Calculated properties

With HSE06, we obtain for Sr2CdI6 (P-31m) a theoretical bandgap of 3.4 eV. With r2SCAN+rVV10, we obtain for NiThI (C2/m) a theoretical bandgap of 0.0 eV. With r²SCAN, we obtain for SrMg$_{2}$Rh$_{2}$B (P4/mmm) a theoretical bandgap of 0.0 eV. With HSE06, we obtain for K$_{2}$YPaS$_{4}$ (P2/m) a theoretical bandgap of 0.0 eV. Calculations on CrW$_{3}$O$_{12}$ (P1) with HSE06 yield a theoretical bandgap of 3.0 eV. As measured, Ca2Sn (Pnma) has a band gap of 0.9 eV (298 K). With HSE06, we obtain for Ca2Sn (Pnma) a theoretical bandgap of 0.4 eV. Calculations on Mg$_{3}$MoN$_{4}$ (C2/m) with GW (G₀W₀@r2SCAN) yield a theoretical bandgap of 3.1 eV. With HSE06, we obtain for Cm(CO$_{3}$)F (P$\bar{6}$2m) a theoretical bandgap of 6.5 eV. With r2SCAN+rVV10, we obtain for Fr$_{2}$OsBr$_{6}$ (Fm$\bar{3}$m) a theoretical bandgap of 0.4 eV. Calculations on NaAg2SeCl8 (P2/m) with HSE06 yield a theoretical bandgap of 0.5 eV. Calculations on SrWON$_{2}$ (Pmc2$_{1}$) with HSE06 yield a theoretical bandgap of 1.2 eV. With r²SCAN, we obtain for V2S3 (C2/c) a theoretical bandgap of 0.0 eV.